{"formula": "As4Se4", "sg": "P21/c", "xc": "HSE06+D3", "ΔH_f [eV/atom]": -0.08, "observed": "formation enthalpy = -154 kJ/mol (monoclinic, 298.15 K)"}
{"formula": "SrAg2GeSe4", "sg": "I-4, no. 82", "case": "(213) surface", "xc": "r2SCAN", "remark": "perhaps lowered by a distortion", "γ_surf [J/m2]": 0.30}
{"formula": "Ba16O15Te", "sg": "Im-3m, no. 229", "xc": "r2SCAN0", "magnetic moment per atom [μ_B/atom]": 0.00}
{"formula": "HgBiSb", "sg": "C2/m, no. 12", "case": "(010) surface", "xc": "r2SCAN+rVV10", "γ_surf [J/m2]": 0.39}
{"formula": "BaPbOTe", "sg": "Pnma, no. 62", "case": "(001) surface", "xc": "r2SCAN", "remark": "on (001), next to Ba, O and Pb", "r2SCAN dissociative adsorption energy of H2 (adjacent fragments) [eV]": 0.45}
{"formula": "CaYNi", "sg": "Cmcm, no. 63", "xc": "r2SCAN", "density [g/cm³]": 3.82, "energy relative to competing phases [meV per atom]": 26, "energy of cohesion [eV/atom]": 3.84, "density of states at the Fermi level [per eV per atom]": 0.71}
{"formula": "Ti2VO5", "sg": "Cmcm, no. 63", "xc": "r2SCAN+U", "bulk modulus K [GPa]": 189}
{"formula": "hexagonal perovskite barium nickel trioxide", "xc": "r2SCAN+U+rVV10", "ΔH_f [eV/atom]": -1.89}
{"formula": "Mo8BrF47", "sg": "I4mm, no. 107", "case": "(310) surface", "xc": "r2SCAN+rVV10", "remark": "perhaps lowered by a distortion", "γ_surf [J/m2]": 0.03}
{"formula": "TiNiSi-type MnNiSi", "case": "(112) surface", "xc": "r2SCAN", "E_vac − E_F [eV]": 4.69}
{"formula": "Mg15Zn", "sg": "P-6m2", "xc": "r2SCAN", "ΔH_f [eV/atom]": 0.00}
{"formula": "Ta3Al", "sg": "Cmcm", "case": "(110) surface", "xc": "RPBE", "RPBE adsorption energy of N [eV]": -2.25}
{"formula": "Co8Rh15VS32", "sg": "R-3m", "xc": "r2SCAN", "volume per atom [Å³ per atom]": 16.9}
{"formula": "RhPSe", "sg": "P2_13, no. 198", "xc": "r2SCAN", "density [g/cm³]": 7.15, "energy relative to competing phases [meV per atom]": 20, "energy of cohesion [eV/atom]": 4.52, "observed": "density = 7.26 g/cm³ (pyrite type, 298 K, ordered, X-ray density)"}
{"formula": "cinnabar-type HgSe", "sg": "P3221", "case": "gap: HSE06, wavelength: 589, thickness: 500", "xc": "r2SCAN with spin-orbit coupling, by independent particles and with the shift to HSE06's gap, at long wavelengths", "zero-frequency IPA refractive index n(0) including spin–orbit interaction": 3.13, "zero-frequency IPA birefringence including spin–orbit interaction": 0.256}
{"formula": "Ag2HgSiO4", "sg": "Fmm2, no. 42", "xc": "r2SCAN", "ΔH_f [eV/atom]": -1.22}